First-principles data

tetragonal BaRh2GaAs in I4mm, no. 107, mercury on the gallium site, 1 out of 5 by MS0 → N(E) within ~0.4 eV of E_F 0.297 states/eV per atom
monoclinic Hf3PTe3 in P21/m, no. 11, neutral tellurium-site vacancy (3-fold site), 28-atom host supercell by r²SCAN → average nearest-neighbor outward relaxation at the defect site -0.055 Å, displacement d_max of the most displaced host atom 0.092 Å
monoclinic Mg2MnI4Br2 in C2/m, no. 12 by evGW0@r2SCAN → theoretical band-gap energy 5.1 eV
hexagonal Zr4SiC2P(11-20) in P-6m2, no. 187, 5.0 Å slab by PET-OMat-S (machine-learned potential) → surface energy γ 1.9 J m-2
Cs2GeSe3 in C2/m, I substituting for Se (site 1 of 3), 1 in 18 by r²SCAN → theoretical maximum bandgap in the neighbourhood of the Fermi energy 1.212 eV, theoretical energy gap between occupied and unoccupied states 0.396 eV
orthorhombic AgAlTeSe in I212121, no. 24 by optPBE-vdW → B_0 45 GPa
tetragonal Mg4HfAg5(101) in P4/mmm, no. 123, 6.3 Å slab by r²SCAN → average nearest-neighbour interatomic distance 2.808 Å, vertical distance between the film's topmost and bottommost nuclei 6.049 Å, closest atom–atom distance 2.772 Å
Ag4Cu in P4/mmm, (110) surface, 8.0 Å film by r2SCAN+rVV10 → work function φ 4.4 eV
tetragonal Cd2SSe in I41/amd, no. 141, neutral cadmium self-interstitial, 32-site supercell, all Δμ = 0 relative to the elemental phases by PET-OMAD-S (machine-learned potential) → E_form 1.7 eV
tetragonal Ag2CuInSe4(100) in I-42m, no. 121, 7.1 Å slab by optB88-vdW → N(E) within ~0.2 eV of E_F 0.377 states/eV per atom
WMo4S4Se6, bromine on the selenium site (site 1 of 6) in a sheet, 1 out of 12 by GGA-PBEsol (remark: doubtful) → work function φ 4.2 eV
Ga2AlP3 in C222 by HSE06 → average volume per atom 20 Å^3/atom
LaRhSi in P213, (001) surface, 12.7 Å film by HSE06 → work function φ 3.2 eV
trigonal CsScCdBr6 in P312, no. 149, sulfur on the bromine site, 1 out of 18 by GGA-PBEsol → total spin magnetic moment of the cell 1 Bohr magnetons, maximum spin magnetic moment on a single atom 0.509 Bohr magnetons
orthorhombic W3B in Cmcm, no. 63 by r²SCAN → average volume per atom 13 Å^3/atom
orthorhombic Y4ZnGa3(010) in Imm2, no. 44, 4.3 Å slab by GGA-PBEsol → surface energy γ 1.3 J m-2
β-V2O5 in P21/m by HSE06+D3(BJ) → theoretical maximum bandgap in the neighbourhood of the Fermi energy 2.895 eV, theoretical energy gap between occupied and unoccupied states 2.895 eV [experiment: V2O5 (Pmmn): band gap 2.17 eV]
orthorhombic Ag3AsSe4(100) in Pmn21, no. 31, 15.9 Å slab by PET-OMat-S (machine-learned potential) → surface energy γ 0.2 J m-2
monoclinic Y6BiSe5 in C2/m, no. 12, neutral selenium-site vacancy (site 1 of 3), 36-atom host supercell by r2SCAN+SOC → N(E) within ~0.4 eV of E_F 0.472 states/eV per atom
monoclinic Tl4SSe in C2/m, no. 12 by HSE06 (remark: doubtful: it includes the strain energy of another functional's geometry) → formation energy from the elements -0.4 eV/atom
monoclinic ZrTe2 in C2/m, no. 12 by optB88-vdW → N(E) within ~0.4 eV of E_F 0.374 states/eV per atom
tetragonal B4CO4 in I-4, no. 82 by r2SCAN+D4 → hole eff. mass (directional harmonic avg.) 1.684 m_0
Ta15BiGa8C8 in P3m1 by GGA-PBEsol → N(E) within ~0.4 eV of E_F 0.361 states/eV per atom
tetragonal Ta2Nb in I4/mmm, no. 139 by r²SCAN → a-axis lattice constant 3.305 Å, c-axis lattice parameter 9.907 Å, density 13.96 g cm⁻³, average nearest-neighbour interatomic distance 2.853 Å, closest atom–atom distance 2.853 Å
monoclinic Ba2Pt2Al3 in C2/m, no. 12 by GGA-PBEsol → formation energy from the elements -0.8 eV/atom
monoclinic CdZn6O7 in C2, no. 5, nitrogen on the oxygen site (site 1 of 4), N doping level: 7.14% by GGA-PBEsol (remark: doubtful: the moment doesn't fit the electron count, so bands are partly filled on this k-mesh) → theoretical energy gap between occupied and unoccupied states 0.000 eV
tetragonal HfAsP in P4/nmm, no. 129, vanadium on the hafnium site, 1 out of 8 by optB88-vdW (remark: doubtful: it includes the strain energy of another functional's geometry) → substitution energy E_sub 2.0 eV
MoMnAs, thin (110)-oriented layer, roughly 8 angstroms thick, using the ordered phase's crystallographic axes, outermost manganese atoms replaced by iron by GGA-PBEsol → average nearest-neighbour interatomic distance 2.309 Å, thickness t measured between outermost atomic centres 6.055 Å, substituent–host nearest-neighbor distance in the film 2.285 Å
monoclinic Ca2C2At in C2/c, no. 15 by PET-MAD-S 1.6 (machine-learned potential) (remark: without LO-TO splitting) → top zone-centre optical mode 1718 cm⁻¹
tetragonal Ta3WMn2(110) in P4/mmm, no. 123, 8.7 Å slab by r2SCAN+rVV10 → N(E) within ~0.2 eV of E_F 0.761 states/eV per atom
tetragonal KAg2VO4(100) in I-42m, no. 121, 14.5 Å slab by r²SCAN → surface energy γ 0.4 J m-2
D022 TaNi3(100) in I4/mmm, no. 139, 5.4 Å slab by r²SCAN → surface energy γ 3.0 J m-2